First-principles data

Formula & Method & Remark & Result \\
\hline
VN(100) on a MgSe₂(100) substrate & r2SCAN+rVV10 & this method failed a lab check: work of separation & work of separation 0.73 J/m² \\
WP₂(010) on a triclinic HfZrO₄(001) [baddeleyite (001)] substrate & r2SCAN+rVV10 & this method failed a lab check: work of separation & work of separation 0.91 J/m² \\
Ni(100) on an AlF₃(01-12) substrate & r2SCAN+rVV10 & this method failed a lab check: work of separation & work of separation 0.53 J/m² \\
P63/mmc C(0001) on P-3m1 HfSe2(0001) & r2SCAN+rVV10 & this method failed a lab check: work of separation & work of separation 0.32 J/m² \\
Cs(110) on a MnTe(10-10) substrate & r2SCAN+rVV10 & this method failed a lab check: work of separation & work of separation 0.66 J/m² \\
Pnma NiSi(111) on I4/mmm Ba2PbO4(001) & r2SCAN+rVV10 & this method failed a lab check: work of separation & work of separation 1.82 J/m² \\
MgSiN₂(010) on a TeO₂(100) substrate & r2SCAN+rVV10 & - & work of separation 1.53 J/m²; shortest distance across 1.69 Å; interface dipole 0.51 eV \\
Co₂FeAl(100) on a ThP(100) substrate & r2SCAN+rVV10 & - & work of separation 3.83 J/m²; shortest distance across 2.39 Å; contact potential 1.34 eV \\
MnPt(001) on a Bi₂Al₄O₉(001) substrate & r2SCAN+rVV10 & this method failed a lab check: work of separation & work of separation 1.16 J/m² \\
Pb(111) in contact with OsB₂(210) & r2SCAN+rVV10 & - & work of separation 1.46 J/m²; work of adhesion (at most twice the metal's surface energy) 0.93 J/m²; contact angle 0 degrees; spacing 1.80 Å \\
AgAlTe₂(110) on a ZnTe(110) substrate & r2SCAN+rVV10 & - & work of separation 0.81 J/m²; shortest distance across 2.60 Å; interface dipole 0.09 eV \\
AgI(110) on a HgF₂(110) substrate & r2SCAN+rVV10 & - & work of separation 0.46 J/m²; shortest distance across 2.35 Å; interface dipole -0.16 eV \\
Mo(110) on a SrSb₂O₆(10-11) substrate & r2SCAN+rVV10 & this method failed a lab check: work of separation & work of separation 2.56 J/m² \\
Aem2 Bi2TeO5(100) on F-43m BeTe(110) & r2SCAN+rVV10 & - & work of separation 0.70 J/m²; shortest distance across 1.56 Å; interface dipole -1.65 eV \\
tetragonal YSi₂(001) on a Gd₃BiO₃(100) substrate & r2SCAN+rVV10 & this method failed a lab check: work of separation & work of separation 1.42 J/m² \\
SnO(001) on a LiAlSi(100) substrate & r2SCAN+rVV10 & - & work of separation 0.55 J/m²; shortest distance across 2.46 Å; interface dipole -0.69 eV \\
Tb(0001) on a WSe₂(0001) substrate & r2SCAN+rVV10 & this method failed a lab check: work of separation & work of separation 1.25 J/m² \\
SrV₂O₆(100) on an AlNbO₄(001) substrate & r2SCAN+rVV10 & - & work of separation 0.29 J/m²; shortest distance across 1.99 Å; interface dipole -0.66 eV \\
Al(111) in contact with bixbyite-type In₂O₃(110) & r2SCAN+rVV10 & this method failed its lab check & work of separation 1.78 J/m²; work of adhesion (at most twice the metal's surface energy) 1.78 J/m² \\
Mo₃Ge(110) on a RbO(001) substrate & r2SCAN+rVV10 & this method failed a lab check: work of separation & work of separation 0.51 J/m² \\
Rb₂Se(110) on a Bi₂S₃(100) substrate & r2SCAN+rVV10 & - & work of separation 0.45 J/m²; shortest distance across 2.76 Å; interface dipole -1.32 eV \\
SrHfO₃(010) on a Ba₂ZrO₄(001) substrate & r2SCAN+rVV10 & - & work of separation 2.87 J/m²; shortest distance across 2.09 Å; interface dipole 1.83 eV \\
HfN(100) on a VRh₃(110) substrate & r2SCAN+rVV10 & - & work of separation 3.66 J/m²; shortest distance across 2.08 Å; contact potential -2.01 eV \\
LaAsTe(001) on a CaCN₂(01-12) substrate & r2SCAN+rVV10 & - & work of separation 0.66 J/m²; shortest distance across 2.59 Å; interface dipole 0.98 eV \\